Calculated properties

formula; system; functional; smallest C–Mo–N bond angle [°]; maximum C-Mo-N angle [°]; EtCp-Mo-N angle [degrees]
gaseous Mo(EtCp)(CO)2(NO)⁺; doublet, cation of: dicarbonyl(ethylcyclopentadienyl)(nitrosyl)molybdenum; ωB97X-D3(BJ); 91; 93; 125